Task: estimate the r²SCAN molecular dynamics result for a recoil event initiated on the aluminum sublattice of AlSb (#216) (bonded to 4 Sb, 144-atom cell at 0 K, kicked along [-1 0.15 0.55], 46° from pointing at a bonded neighbour, on a line that passes 1.2 Å from the Sb atom 5.0 Å ahead) (remark: not checked against measurements; from the kinematics of one head-on collision with a free atom).
Answer: threshold Xe ion energy for any lasting displacement damage 34.8 eV and threshold electron energy for any lasting knock-on damage 202 keV

Q: What does r²SCAN molecular dynamics give for a recoil event initiated on the nitrogen sublattice of Si₂N₂O (sinoite structure, axes c < b < a, bonded to 3 Si, 200-atom cell at 0 K, kicked about 3° off the line of one of its bonds, away from that neighbour, 60° from pointing at a bonded neighbour, 14° from the c axis, on a line that passes 1.1 Å from the N atom 2.5 Å ahead) (remark: this method missed its lab check in oxides; from the kinematics of one head-on collision with a free atom)?
A: The threshold Xe ion energy for any lasting displacement damage is 43.1 eV and the threshold electron energy for any lasting knock-on damage is 88.1 keV.

Q: What does r²SCAN molecular dynamics give for a recoil event initiated on the nitrogen sublattice of GaN (#186) (wurtzite structure, bonded to 4 Ga, 192-atom cell at 0 K, kicked about 3° off [11-20], 38° from pointing at a bonded neighbour, on a line that passes 0.2 Å from the N atom 3.2 Å ahead) (remark: not checked against measurements; may be off, as a trajectory didn't conserve energy well; from the kinematics of one head-on collision with a free atom)?
A: The threshold Xe ion energy for any lasting displacement damage is 43.1 eV and the threshold electron energy for any lasting knock-on damage is 88.1 keV.

Q: What does r²SCAN molecular dynamics give for a recoil event initiated on the arsenic sublattice of ordered In₀.₅Ga₀.₅As (CuAu-ordered zinc blende structure, bonded to 2 Ga and 2 In, 144-atom cell at 0 K, kicked about 3° off [111], 70° from pointing at a bonded neighbour, on a line that passes 2.2 Å from the As atom 3.3 Å ahead) (remark: not checked against measurements; from the kinematics of one head-on collision with a free atom)?
A: The threshold Xe ion energy for any lasting displacement damage is 10.3 eV and the threshold electron energy for any lasting knock-on damage is 259 keV.

Task: estimate the r²SCAN molecular dynamics result for a recoil event initiated on the antimony sublattice of GaSb (#216) (bonded to 4 Ga, 144-atom cell at 0 K, kicked along [1 0.08 0.09], 55° from pointing at a bonded neighbour, on a line that passes 1.6 Å from the Ga atom 4.8 Å ahead) (remark: not checked against measurements; the atoms were still rearranging at a trajectory's end; from the kinematics of one head-on collision with a free atom).
Answer: threshold Xe ion energy for any lasting displacement damage 12.5 eV and threshold electron energy for any lasting knock-on damage 474 keV